Simulation summary

Formula	Space group	Case	Theory	Remark	Result	measured
monoclinic Ba2LaTaO6	#12	substitutional As on the O site (4-fold site), 1 in 24	HSE06 hybrid DFT	doubtful	computed widest gap near the Fermi level 1.835 eV	-
triclinic SiO2	#1	neutral O-site vacancy (site 7 of 8), 24-atom cell	HISS	-	computed widest gap near the Fermi level 7.107 eV; computed gap between filled and empty levels 7.107 eV	undoped SiO2 (phase not stated): band gap 8.8 eV (approximate value)